H-Si(110) surface with each top Si atom singly terminated, etch step (*Si)(*SiH)2SiH + H2(g) → (*Si)(*SiH)SiH2 + *SiH2 (H2 breaking the Si-Si chain bond), lateral cell size: 1.25 nm²
functional: transition-state theory on HSE06-D3(BJ)//r²SCAN+rVV10
remark: r2SCAN+rVV10 missed its lab check on barriers
log10 reaction rate (s⁻¹ per free site, from gas, 1 Torr, 25 °C): -44.1
log10 reaction rate (s⁻¹ per free site, from gas, 1 Torr, 250 °C): -23.3
log10 reaction rate (s⁻¹ per free site, from gas, 1 Torr, 600 °C): -12.2

α-cristobalite SiO2(101) with single silanols (one OH per surface Si) at 4.9 per nm², reaction Hf-O-H* + SiCl4 → Hf-O-SiCl3* + HCl (next cycle's ligand exchange; following O-H* + HfCl4 → O-HfCl3* + HCl and then O-HfCl3* + H2O → O-HfCl2(OH)* + HCl and then O-HfCl2(OH)* + H2O → O-HfCl(OH)2* + HCl and then O-HfCl(OH)2* + H2O → O-Hf(OH)3* + HCl; the grafted Hf is bonded to one O and one OH of the surface), 1.63 nm² simulation cell
functional: transition-state theory on rev-vdW-DF2//r²SCAN+rVV10
remark: r2SCAN+rVV10 missed its lab check on barriers
base-10 logarithm of the per-site rate (s⁻¹, per free site) of barrier crossing from the gas at 1 Torr and 100 °C: 1.2
base-10 logarithm of the per-site rate (s⁻¹, per free site) of barrier crossing from the gas at 1 Torr and 200 °C: 1.1
base-10 logarithm of the per-site rate (s⁻¹, per free site) of barrier crossing from the gas at 1 Torr and 300 °C: 1.1
base-10 logarithm of the per-site rate (s⁻¹, per free site) of barrier crossing from the gas at 1 Torr and 400 °C: 1.1
log k (base 10, s⁻¹) relative to an intermediate as the starting state, T = 100 °C: 1.4
log k (base 10, s⁻¹) relative to an intermediate as the starting state, T = 200 °C: 3.7